DFT results

Compound & Case & Functional & Remark & Result \\
\hline
F/α-cristobalite SiO₂(101) at a coverage of 4.9 nm⁻² & etch step (*O)2SiF2 + CF3(g) → (*O)SiF2(CF3) + *O• (CF3• breaking the Si-O back bond, from the Si side; once the site has reacted with 1 HF), simulation cell of 1.63 nm² & transition-state theory on HSE06-D3(BJ)//r2SCAN+rVV10 & this method missed its lab check on barriers; a lower path may exist; its electronic state is in doubt; semilocal DFT tends to lower or remove radicals' barriers & log10 of the rate of crossing the barrier in s⁻¹ (from the gas at 1 Torr, per free site, 25 °C) -43.2; log10 of the rate of crossing the barrier in s⁻¹ (from the gas at 1 Torr, per free site, 250 °C) -23.8; log10 of the rate of crossing the barrier in s⁻¹ (from the gas at 1 Torr, per free site, 600 °C) -13.3; log10 of the rate constant of crossing the barrier in s⁻¹ (from the adsorbed state, 25 °C) -34.5 \\
Si(100)(2×1) with two F atoms per dimer (one on each Si) & etch step CF3(g) → CF3 (on the site's neighbour Si), with none of the surface's bonds parted (the first reaction of CF3• near the Si-Si back bond of (*Si)2(*SiF)SiF), simulation cell of 1.18 nm² & transition-state theory on r2SCAN+rVV10 & this method missed its lab check on barriers; another bond may react more easily; semilocal DFT tends to lower or remove radicals' barriers & log10 of the rate of crossing the barrier in s⁻¹ (from the gas at 1 Torr, per free site, 25 °C) -0.4; log10 of the rate of crossing the barrier in s⁻¹ (from the gas at 1 Torr, per free site, 250 °C) 0.3; log10 of the rate of crossing the barrier in s⁻¹ (from the gas at 1 Torr, per free site, 600 °C) 0.9; log10 of the rate constant of crossing the barrier in s⁻¹ (from the adsorbed state, 25 °C) 6.0; log10 of the rate constant of crossing the barrier in s⁻¹ (from the adsorbed state, 250 °C) 8.4; log10 of the rate constant of crossing the barrier in s⁻¹ (from the adsorbed state, 600 °C) 9.6 \\
Cl/Ge(001)-(2×1), Cl-covered everywhere but the reaction site & reaction H2O(g) → OH* + H* (dissociative adsorption) at the two atoms of one dimer (bare Ge and bare Ge), A = 2.56 nm² per surface cell & transition-state theory on HSE06-D3(BJ)//r2SCAN+rVV10 with a ωB97M-V cluster correction & r2SCAN+rVV10 missed its lab check on barriers & log10 of the rate of crossing the barrier in s⁻¹ (from the gas at 1 Torr, per free site, 300 °C) 0.6; log10 of the rate of crossing the barrier in s⁻¹ (from the gas at 1 Torr, per free site, 400 °C) 0.8; log10 of the rate of crossing the barrier in s⁻¹ (from the gas at 1 Torr, per free site, 500 °C) 1.0; log10 of the rate constant of crossing the barrier in s⁻¹ (from the adsorbed state, 300 °C) 1.6; log10 of the rate constant of crossing the barrier in s⁻¹ (from the adsorbed state, 400 °C) 3.3; log10 of the rate constant of crossing the barrier in s⁻¹ (from the adsorbed state, 500 °C) 4.5 \\
clean amorphous Al₂O₃ surface & etch step CF4(g) → CF3 (on 1 Al and 1 O) + F (on 1 Al) (CF4 breaking its C-F bond), simulation cell of 1.11 nm² & transition-state theory on RPBE//r2SCAN+rVV10 & not checked against measurements; one patch of a glass that a learned potential made & log10 of the rate of crossing the barrier in s⁻¹ (from the gas at 1 Torr, per free site, 25 °C) -25.1; log10 of the rate of crossing the barrier in s⁻¹ (from the gas at 1 Torr, per free site, 250 °C) -13.4; log10 of the rate of crossing the barrier in s⁻¹ (from the gas at 1 Torr, per free site, 600 °C) -7.0 \\